Simulation summary

| formula | space group | theory | remark | E_f [eV atom⁻¹] |
|---|---|---|---|---|
| Cd4Br3Cl5 | Pm | MS1 | doubtful: it includes the strain energy of another functional's geometry | -1.04 |
| BeMgSi2As4 | I-4 | HSE | - | -0.31 |
| WTaSi2C4 | P3m1 | HSE | doubtful: it includes the strain energy of another functional's geometry | 0.14 |
| intermetallic Zr4TaAl | Amm2 | r2SCAN+rVV10 | - | -0.11 |
| intermetallic TiTaMoRh | F-43m | r²SCAN | - | -0.51 |
| titanium copper silicide TiCu2Si | P4/mmm | r2SCAN+rVV10 | - | -0.30 |
| Cd4MgSe3S2 | C2 | PBEsol+D3(BJ) | doubtful: it includes the strain energy of another functional's geometry | -0.69 |
| copper vanadium sulfide Cu3VS4 | P-43m | optB88-vdW | - | -0.63 |